Calculated properties

We ran DD-r²SCAN on the (Au<sub>Si</sub> + N<sub>Si</sub>) complex in diamond cubic Si (net spin 2 μB at charge 0 and 1 μB at charge -1) (remark: the spin is unsure; such values missed their lab check) and found that its E<sub>rel</sub> (q = 0, from the q = -1 geometry) is 0.16 eV, its electron–phonon coupling strength (Huang–Rhys factor) in charge state 0, from the geometry of charge state -1 is 10, its effective vibrational energy ħΩ of the charge 0 state along the 0/-1 configuration coordinate is 16 meV, its E<sub>rel</sub> (q = -1, from the q = 0 geometry) is 0.14 eV, its electron–phonon coupling strength (Huang–Rhys factor) in charge state -1, from the geometry of charge state 0 is 9.7 and its effective vibrational energy ħΩ of the charge -1 state along the 0/-1 configuration coordinate is 15 meV.
When the substitutional Cu-S pair (both on Ru sites) in Ru [#194] (96-site supercell) is calculated with DFT (r2SCAN), the Cu–S distance in the lowest-energy configuration found is 2.99 Å.
We ran TASK on r²SCAN geometries on In-doped ZnTe (F-43m, 5.6×10²⁰ cm⁻³, 3.12% of Zn sites substituted) (periodic array of neutral dopants, at the undoped r2SCAN+rVV10 lattice, no spin-orbit coupling) (remark: not checked against measurements; one dopant per cell can't show mixed charge states) and found that its number of itinerant carriers in the host bands per dopant is 0.00.
We ran r²SCAN on r²SCAN+rVV10 geometries on an N atom (bonded to 2 N, and to Hf of the surface) of intact adsorbed benzotriazole on fluorinated (-111) surface of monoclinic HfO<sub>2</sub> with 18.3 F atoms per nm² (coverage 0.76 per nm²) (remark: the surface is metastable, as it has a lower form; a bond of the surface opens) and found that its Bader charge on N in the ground state is -0.12 e, its Bader charge of N with the core hole (hole charge included) is -0.42 e and its Bader electrons gained by the adsorbate upon core-hole creation (overestimates the charge transfer) is 0.16.
When the (P<sub>Si</sub> + H<sub>i</sub>) complex in zircon (ZrSiO<sub>4</sub>) (charge -2, atom: O with 1 P at 1.81 Å and 2 Zr at 2.05 Å, 1.8 Å from the defect) is calculated with r²SCAN ΔSCF (remark: such values missed their lab check), the O 1s core-level shift relative to the perfect crystal is -1.65 eV, the initial-state contribution to the O 1s core-level shift relative to the perfect crystal is -1.13 eV and the final-state term of the O 1s CLS (referenced to the defect-free bulk) is -0.52 eV.
When AlH(CH<sub>3</sub>)<sub>2</sub>/NiAl(110) (Al/Ni termination, Cp precoverage 3.7 nm⁻²) (1.64 nm² cell) is calculated with r²SCAN+rVV10//rev-vdW-DF2 (remark: the same calculation in rev-vdW-DF2 missed its lab check on clean surfaces; the layer rearranges into a higher form than its reference, and a lower one may exist), the surface binding energy of the adsorbate, E<sub>b</sub> (negative if bound) is -1.49 eV.
We ran r²SCAN+rVV10 on a shorted capacitor of wurtzite Al0.67Sc0.33N (0001) between Mo(110) electrodes (8 cation planes thick, ordered alloy with zigzag chains of the rarer cation, bcc Mo strained to fit the film, single domain, with 1/3 O added for each outermost cation at its top interface, polarized away from the top interface, planes counted from the interface that the polarization points away from) (remark: not checked against measurements; an interface reacted) and found that its average cation charge from Bader analysis in cation layer 1 is 2.22 e, its average cation charge from Bader analysis in cation layer 2 is 2.23 e, its average cation charge from Bader analysis in cation layer 3 is 2.22 e, its average cation charge from Bader analysis in cation layer 4 is 2.22 e, its average cation charge from Bader analysis in cation layer 5 is 2.23 e and its average cation charge from Bader analysis in cation layer 6 is 2.23 e.
When the recoil ejection of H from the surface of dimerized Si<sub>0.5</sub>Ge<sub>0.5</sub>(100) (2×1) precovered with one H per dimer atom and loaded with an additional 0.8 HCl per nm² (kick along the outward normal to the H atom, which has 1 H-Ge bond to the surface and lies 0.41 Å below the highest atom, 1.22 nm² cell at 0 K) is calculated with DFT (r2SCAN), the length of the H-Ge bond anchoring it to the surface prior to recoil is 1.54 Å and the atoms-in-molecules (AIM) charge on the kicked H before the impulse is -0.27 e.
When Ta<sub>Ga</sub> in beta-Ga<sub>2</sub>O<sub>3</sub> [#12] (charge +1, spin 1/2, on the Ga site with 6 O at a mean 2.00 Å, about Cs symmetry, nucleus: O with 4 Ga at 1.87 to 2.09 Å, 3.66 Å from the atom with the most spin, mean of 2 alike) is calculated with PBEsol on HSE06 geometries (remark: sensitive to the k-mesh), the ¹⁷O A<sub>iso</sub> is -21.3 MHz, the ¹⁷O anisotropic HFCC A<sub>aniso</sub> (A∥ = A<sub>iso</sub> + 2A_aniso) is -0.56 MHz, the ¹⁷O quadrupolar coupling constant C<sub>Q</sub> is -2.28 MHz and the spin-up minus spin-down electron count in the atom's Voronoi cell is 0.007 electrons.
We ran transition-state theory on PBEsol with r²SCAN+rVV10's prefactor on a single Nb adatom on the W(100) surface (remark: the same calculation in r2SCAN+rVV10 missed its lab check on barriers; the prefactor is assumed, and may be tenfold off) and found that its exchange rate per path with a surface atom at 25 °C is 4.8e-22 s⁻¹, its exchange rate per path with a surface atom at 100 °C is 3.1e-15 s⁻¹, its exchange rate per path with a surface atom at 250 °C is 1.8e-07 s⁻¹ and its exchange rate per path with a surface atom at 400 °C is 0.0037 s⁻¹.
We ran DFT-PBEsol on Pt<sub>i</sub> in wurtzite BeO [#186] (in the lowest form on its migration path) (remark: a rival form or path lies close; not checked against measurements) and found that its lowest eigenvalue of the elastic dipole tensor in charge state 0 (positive for lattice expansion) is 28.5 eV, its intermediate eigenvalue of the elastic dipole tensor in charge state 0 (positive for lattice expansion) is 29.7 eV and its maximum eigenvalue of the elastic dipole tensor P<sub>ij</sub> for q = 0 (positive = expansive) is 44.1 eV.
When the reaction GeH4 → GeH3* + H* (dissociative adsorption) on adsorbate-free Cu(111) (0.88 nm² cell) is calculated with r²SCAN+rVV10 (remark: this method missed its lab check on barriers; no saddle was found), the reaction barrier referenced to the starting point of the path is 0.00 eV.
When Mn_4 on TiN(111):O, with O in all sites of the next N layer (lowest form found, unreacted with the surface) is calculated with RPBE (remark: the same calculation in r2SCAN+rVV10 missed its lab check; an idealized termination), the energy gain per atom on clustering of isolated adatoms (positive if clustering is favourable) is -0.13 eV, the adatom detachment energy (one atom, final state an isolated adatom) is -0.20 eV, the per-atom atomisation energy of the adsorbed cluster into gas-phase atoms, leaving the clean slab is 1.95 eV and the E_2 + E_2 − E<sub>N</sub> (adsorbed clusters, N the total number of atoms) is 0.20 eV.
We ran ωB97M-V/SMD//B3LYP-D4 on the fourth transition state in the aqueous cleavage of the Si-Si bond of Si(SiH3)(OH)2-SiH3 (a cluster model of silicon) by HF2⁻ (4 further explicit waters, etchant at 1 mol/L, associative path; at this point: 3 H transfers) and found that its IAO partial charge of the central Si is 1.56 e and its q<sub>IAO</sub>(leaving Si) is -0.11 e.
We ran r²SCAN on HSE06 geometries on Mn on Si's site in 3C-SiC [F-43m] (3C polytype, charge +1, spin 1, about Td symmetry, nucleus: Si with 4 C at 1.88 to 1.89 Å, 4.36 Å from the atom with the most spin, mean of 6 alike) (remark: may be spin-contaminated; the isotropic part lacks core polarization) and found that its A<sub>iso</sub>(²⁹Si) is -0.67 MHz and its A<sub>dip</sub>(²⁹Si) (A∥ = A<sub>iso</sub> + 2A_dip) is -0.22 MHz.
We ran DFT-PBEsol on BaO:Ca (rock salt, 1 Ca_Ba in 16 f.u.) (stress-free, space group R3m, pseudocubic axes a ≤ b ≤ c) (remark: not checked against measurements; the cell is polar, so this may be a frozen ferroelectric's response; includes local shifts around the defects) and found that its P<sub>ion</sub> (formal charges) is 7.1 μC cm⁻².
When a surface Ta atom (bonded to 3 N, and to 2 C and Mo of the adsorbate; level with the adsorbate-free surface's top heavy atom) beside reacted Mo(CO)6 (split into C5MoO5 (on Ta) and CO (on Ta)) on bare θ-TaN(0001), ending in Ta (coverage 1.12 per nm²) is calculated with r²SCAN on r²SCAN+rVV10 geometries (remark: the surface is metastable, as it has a lower form; other products may be lower), the Bader charge on Ta in the ground state is 1.50 e and the Bader charge of Ta with the core hole (hole charge included) is 0.97 e.
We ran harmonic transition-state theory on RPBE//rev-vdW-DF2 on the reaction ZrF4* + SiI3* → ZrF3* + SiFI3* on ZrSi2(021) with Si termination (axis convention c < a < b) (remark: further bonds break past the saddle) and found that its base-10 logarithm of the per-site forward rate constant in s⁻¹ at 200 °C and unit coverages is 4.4, its base-10 logarithm of the per-site forward rate constant in s⁻¹ at 300 °C and unit coverages is 5.9, its base-10 logarithm of the per-site forward rate constant in s⁻¹ at 400 °C and unit coverages is 7.0 and its log10 k<sub>b</sub> (s⁻¹ per site, unit coverages) at 300 °C is 7.7.
When Sb substituted at the Ru position in non-crystalline Ru<sub>80</sub>P<sub>20</sub> (mean over sites) is calculated with RPBE on r²SCAN geometries (remark: not checked against measurements; a learned potential made the glass), the ΔE<sub>sub</sub>, reference: bulk Sb, bulk Ru is 0.30 eV.
When a freestanding Hf<sub>0.5</sub>Zr<sub>0.5</sub>O<sub>2</sub> membrane with (110) faces and 8 cation layers, derived from the monoclinic P21/c polymorph (Hf and Zr in alternate planes, with 1 × (O replaced by 2 Cl) on each face per 38 Å² cell) is calculated with r²SCAN+rVV10 (remark: not checked against measurements), the percent change in the distance between cation planes 7 and 8 with respect to the bulk (counting from the side with the higher vacuum level) is -4.3 %.
We ran r²SCAN+rVV10 on r²SCAN geometries on cleavage on the (01-12) plane of Ni2Al3 [P-3m1] (D513 structure, cut between atomic planes 1.83 Å apart, with Ni and Al outermost on both sides) (remark: not checked against measurements; the indices depend on the axes' setting, which may be turned 180° about c from the usual one) and found that its relaxed work of separation W<sub>sep</sub> in the 1×1 surface cell (both surfaces combined) is 4.48 J m-2, its rigid W<sub>sep</sub> (both faces together, unrelaxed) is 4.62 J m-2 and its maximum traction under rigid separation (estimated at the r2SCAN peak-traction opening) is 29.1 GPa.
When an O atom (in C2F3O2; bonded to C, and to Sn of the surface) of the adsorbed product of the step OH* + CF3COOH → O2CCF3* + H2O on rutile SnO<sub>2</sub>(110) hydroxylated to 4.7 terminal OH and 4.7 bridging OH per nm² (coverage 0.78 per nm²) is calculated with HSE06 ΔSCF on r²SCAN+rVV10 geometries (remark: not checked against measurements; the product may have lower forms), the O 1s binding energy minus that of O bonded to C in gaseous CF<sub>3</sub>COOH is -1.91 eV.
When a C atom (in C6H14NSi; bonded to 3 H and C; one of 2 alike) of reacted SiH3(NiPr2) (split into C6H14NSi (on N and Si), H (on Si) and 2 × H (on N)) on pristine β-Si<sub>3</sub>N<sub>4</sub>(0001) (coverage 0.67 per nm²) is calculated with r²SCAN ΔSCF on r²SCAN+rVV10 geometries (remark: its lab check passed, but had no case like this; the surface is metastable, as it has a lower form; other products may be lower), the C 1s binding energy (referenced to the vacuum level of the adsorbate-free surface, calibrated to one measured line) is 290.02 eV.
When H adatom on Rh(211) with 2.2 MeCp per nm² preadsorbed (1.78 nm² cell) is calculated with r²SCAN+rVV10//rev-vdW-DF2 (remark: the same calculation in rev-vdW-DF2 missed its lab check on clean surfaces; the slab's lower magnetic state isn't used), the formation energy relative to H<sub>2</sub>(g) is -0.61 eV.
When an O atom (bonded to 1 In and 2 Zn; 3.54 Å from the defect) at interstitial H (charge -1; as a hydroxyl; nearest metals In at 2.2 Å, In at 2.5 Å, Zn at 2.5 Å, In at 2.9 Å and Zn at 3.2 Å) in amorphous In-Zn mixed oxide with a molar In-to-Zn ratio of 2:1 is calculated with DFT (r2SCAN) (remark: such values missed their lab check; a learned potential made the glass; it may ionize in a larger cell; metals trap two of the electrons, and in HSE06 such forms are almost never as stable as charge +1), the C_Q(¹⁷O) is 2.45 MHz and the electric field gradient asymmetry parameter is 0.34.
When gaseous SbMe2(OSiMe3) (name: dimethyl(trimethylsiloxo)antimony) is calculated with G0W0@ωB97X-D3(BJ)//ωB97X-D3(BJ) (remark: not checked against measurements), the E<sub>B</sub> of occupied level 14 (numbered from the HOMO, degenerate levels grouped) is 22.7 eV and the E<sub>B</sub> of occupied level 15 (numbered from the HOMO, degenerate levels grouped) is 29.0 eV.
When a Ga atom (bonded to 4 O; 3.69 Å from the defect) at an O vacancy holding two H (charge +2; as one H on metal and a hydroxyl; the missing O was bonded to 2 In and 1 Ga; nearest metals Ga at 1.9 Å, In at 2.7 Å, Ga at 3.0 Å, Ga at 3.2 Å and In at 3.4 Å) in amorphous In-Ga mixed oxide with a molar In-to-Ga ratio of 1:2 is calculated with DFT (r2SCAN) (remark: such values missed their lab check; a learned potential made the glass), the quadrupole interaction constant C_Q of the ⁷¹Ga nucleus is -16.2 MHz and the electric field gradient asymmetry parameter is 0.75.
We ran DFT-PBEsol on substitutional C (C_W) in the off-centre configuration in WSi<sub>2</sub> [#139] (remark: not checked against measurements; may not be converged with the cell's size) and found that its formation energy above that of the most favorable C site, at the W-rich extreme where the formation energy of a native defect falls to zero is 5.94 eV, its formation energy above that of the most favorable C site, at the Si-rich extreme where the formation energy of a native defect falls to zero is 0.00 eV and its ΔE<sub>f</sub> relative to the most stable C site (midpoint chemical potentials) is 1.99 eV.
When the (Zr<sub>In</sub> + O<sub>i</sub>) complex in bixbyite In<sub>2</sub>O<sub>3</sub> [#206] (in its lowest form at each charge) is calculated with hybrid DFT (HSE06) (remark: not checked against measurements), the hydrostatic strain-induced shift in formation energy for charge state q = +1 at ΔV/V = -1.5%, with E<sub>F</sub> at the valence band maximum is 116 meV, the hydrostatic strain-induced shift in formation energy for charge state q = +1 at ΔV/V = +1.5%, with E<sub>F</sub> at the valence band maximum is -110 meV, the strain-induced change in formation energy of the defect in charge state +1 with the Fermi level at the valence band maximum, most favourable orientation, (001) biaxial strain of -2% is 142 meV, the strain-induced change in formation energy of the defect in charge state +1 with the Fermi level at the valence band maximum, most favourable orientation, (001) biaxial strain of +2% is -151 meV, the ΔE<sub>form</sub> (-1% strain, uniaxial stress ∥ [110], q = +1, E<sub>F</sub> at VBM, most stable orientation) is 14 meV and the ΔE<sub>form</sub> (+1% strain, uniaxial stress ∥ [110], q = +1, E<sub>F</sub> at VBM, most stable orientation) is -48 meV.
We ran PBE0-D3(BJ)/SMD//B3LYP-D4 on the aqueous reaction Cl2 + Si2H6 → SiH3Cl + SiH3Cl (undissociated molecules at 1 mol/L in pure water, no explicit solvent) (remark: checked against only a few measurements) and found that its change in Gibbs energy on reaction at 25 °C is -344.1 kJ mol⁻¹.
We ran hybrid DFT (HSE06) on a gallium vacancy near the interface of HfO<sub>2</sub> with the (0001) surface of GaN (1.6 Å into the GaN from interface 2, the N face, (000-1), of GaN against HfO2, at a site bonded to 4 N) (remark: one site in one model; the defect moves or rebonds away from this site; includes a wider rearrangement of the stack; not converged with the cell's size; this method missed its lab check; includes rebonding) and found that its ΔQ between the relaxed geometries of charge states +4 and +2 is 14.1 amu^½ Å.
We ran PBEsol on HSE06 geometries on Li on C's site in C [Fd-3m] (charge -1, spin 1, about Cs symmetry) (remark: such values missed their lab check; not corrected for spin contamination) and found that its ZFS parameter D (spin-spin only) is 1691 MHz and its magnitude of the spin-spin contribution to the fine-structure parameter E is 455 MHz.